First-principles data

compound	space group	system	method	cell parameter a [angstrom]	unit-cell edge length b [angstrom]	lattice parameter c [angstrom]	average distance from the dopant site to its 4 nearest neighbors [angstrom]	relative change in volume per atom [%]
Cu2GeS3 (copper germanium sulfide)	Imm2	cadmium dopant on a copper site, 1/10 substitution	r²SCAN	3.875	11.16	5.244	2.520	3.208